Computed values

An ordered monolayer of the sulfonic acid C6H6O3S (R-SO3H → RSO3* + ½ H2, R = phenyl) on Ir(111) (clean surface) (5.24 molecules/nm², 2 per cell) was studied in rev-vdW-DF2 (remark: not checked against measurements; a thicker slab probably binds a little more strongly), where its reaction energy per molecule (from the uncoated surface and the gas, negative if favourable) equals -1.21 eV and its reaction energy per area (from the uncoated surface and the gas, negative if favourable) equals -6.3 eV/nm².
Within optB88-vdW on rev-vdW-DF2 geometries, an ordered monolayer of the thiol C18H38S (R-SH → RS* + ½ H2, R = octadecyl) on bare CoSi2(111), ending in a Si-Co-Si trilayer (5.47 molecules per nm², 2 per cell) (remark: not checked against measurements) is found to have a reaction energy per molecule (from the uncoated surface and the gas, negative if favourable) of -1.92 eV.